At the HISS level, TiPt4Au4 (Cm) (remark: doubtful: it includes the strain energy of another functional's geometry) shows an energy of mixing from TiPt8 and TiAu8 in the I4/mmm structure of -39.07 meV/atom.